Simulation summary

Task: estimate the PBEsol result for Si: the Si(001) surface with 4 Ge added, structure 270fe0.
Answer: energy difference ΔE with respect to the starting configuration -0.36 eV

Task: estimate the PBEsol result for SiC: 4H-SiC with 2 N and 1 O added, and 1 C and 1 Si removed, in charge state −1, structure d5db00.
Answer: energy difference ΔE with respect to the starting configuration -3.81 eV

Q: What does PBEsol give for HfO2: the (−111) surface of monoclinic HfO2 with 3 F and 3 H added, structure 7a54ce?
A: The energy difference ΔE with respect to the starting configuration is -0.78 eV.